Within r2SCAN+rVV10, a 2D Ga2S3 monolayer of the α-In2Se3 structure type (at +2% biaxial strain, uniform polarization reversal at fixed lattice, starting with the fourfold metal below and sixfold above, s is the path length over all atoms) (remark: not checked against measurements) is found to have an energy relative to the start at s = 2.14 Å of 52.6 meV per 5-atom cell.